{"compound": "Nb in place of one Si atom in the top plane of the Si/Ti-terminated Ti5Si3(0001) surface", "method": "r²SCAN+rVV10 on rescaled rev-vdW-DF2 geometries", "remark": "the same calculation in rev-vdW-DF2 missed its lab check on pure metals; the slab may have a lower magnetic state", "substitution energy of Nb for Si relative to bulk Nb and bulk Si [eV]": 2.97, "segregation energy E_seg with respect to the same type of site at a depth of 5.1 Å (negative if this site is favoured) [eV]": -0.60}